{"compound": "orthorhombic Au2GeS4Zn", "space_group": "Pmn21, #31", "method": "PET-OMAD-S (machine-learned potential)", "K_0 [GPa]": 40}
{"compound": "cubic BeMg3Po4", "space_group": "P-43m, #215", "method": "HSE06", "K_0 [GPa]": 36}
{"compound": "Hf2ZrS3Se3", "space_group": "P31m", "method": "rVV10", "K_0 [GPa]": 37}
{"compound": "orthorhombic Mg2Mn2Se3Te", "space_group": "Fmm2, #42", "method": "PBEsol", "remark": "not the ground state", "K_0 [GPa]": 49}
{"compound": "tetragonal PRuSrZn", "space_group": "P4/nmm, #129", "method": "PET-OMat-S (machine-learned potential)", "K_0 [GPa]": 48}
{"compound": "tetragonal CoIr2Zn", "space_group": "P4mm, #99", "method": "PBEsol", "K_0 [GPa]": 242}
{"compound": "W2Te3S", "space_group": "Cm", "method": "r2SCAN+rVV10", "K_0 [GPa]": 42}
{"compound": "cubic HNa3Te", "space_group": "Pm-3m, #221", "method": "PBEsol+D3(BJ)", "K_0 [GPa]": 29}
{"compound": "rhombohedral As2Au3H3La3P", "space_group": "R3, #146", "method": "vdW-DF2", "K_0 [GPa]": 56}
{"compound": "hexagonal Au6InSb", "space_group": "P-6m2, #187", "method": "MACE-MPA-0 (machine-learned potential)", "K_0 [GPa]": 100}
{"compound": "tetragonal O4PbZr", "space_group": "I41md, #109", "method": "MACE-MPA-0+D3(BJ) (machine-learned potential)", "K_0 [GPa]": 156}
{"compound": "Mn4FeAl5", "space_group": "P4/mmm", "method": "PBEsol", "K_0 [GPa]": 134}